* non-crystalline Ga-Zn oxide of metal composition Ga:Zn = 1:5, mean spectrum of 8 random O atoms, defect-free quenched configuration #2, spectral broadening 1 eV, measured ZnO peak used as the energy calibration standard: r2SCAN with a full core hole (remark: not checked against measurements; a learned potential made the glass) peak cross-section of the O K-edge absorption (1st of 2 peaks) 0.99 Mb, peak cross-section of the O K-edge absorption (2nd of 2 peaks) 0.88 Mb
* C interstitial at the NiAl(110)/wurtzite AlN(0001̄) CSL interface with N-terminated AlN, 0.93 nm² of interface per solute atom, surface cell ratio 8:11, relative rotation 12.4°, residual AlN strain 3.7% / -2.7%: PBEsol (remark: the same calculation in r2SCAN missed its lab check; an idealized interface, with no sites tried inside the AlN; the conductor would break within itself first; includes a transfer of charge that parted faces wouldn't have) Rice-Wang change in the work of separation per solute atom (negative if embrittling) (solute on the AlN fracture surface) -3.71 eV
* gas-phase abstraction MoHCp(CO)3 + Cl → MoCp(CO)3 + HCl: ωB97M-V//ωB97X-D3(BJ) (remark: this method missed its lab check on activation energies) activation enthalpy at 298 K (from separated reactants, doublet path) -82.6 kJ/mol
* the reaction MoOF4* → MoOF3* + F* on Mo(321): rev-vdW-DF2 (remark: this method puts whole depositions too far uphill) reaction energy (each species adsorbed separately) -1.50 eV